Computed values

| crystal | symmetry | case | theory | result |
|---|---|---|---|---|
| SnSi4O9 | C2, #5 | using the SnGe4O9 cell parameters | PBEsol | lowest optical phonon frequency at Γ (imaginary shown as negative) 49.16 cm-1; average ε∞ 3.417; n_avg (long-wavelength limit, mean over directions) 1.848 |
| Al4InSb5 | I-4, #82 | - | PBEsol | lowest optical phonon frequency at Γ (imaginary shown as negative) 62.86 cm-1 |
| TaMoVCrC2 | P4mm | +2% uniaxial strain along [110], other dimensions held | PET-OMat-S (machine-learned potential) | lowest optical phonon frequency at Γ (imaginary shown as negative) 131.8 cm-1 |
| Al2SSe2 | Cm, #8 | - | PBEsol | lowest optical phonon frequency at Γ (imaginary shown as negative) 50.95 cm-1 |
| Zr3S4Te2 | P-3m1 | at 6 GPa | rVV10 | lowest optical phonon frequency at Γ (imaginary shown as negative) 32.71 cm-1 |
| ReK2RbO4 | I-4, #82 | (001)-plane biaxial strain: +1.6% | r2SCAN | lowest optical phonon frequency at Γ (imaginary shown as negative) 86.71 cm-1 |
| SnPb2CaTe4 | P2/m, #10 | +2.4% uniaxial deformation along [001], cell otherwise fixed | HSE06 | lowest optical phonon frequency at Γ (imaginary shown as negative) -38.16 cm-1 |
| SnV6Sb | Pm-3, #200 | - | PBEsol | lowest optical phonon frequency at Γ (imaginary shown as negative) 104.1 cm-1; electron-phonon coupling parameter 0.679; conduction-electron mean free path at 300 K 2.077 nm |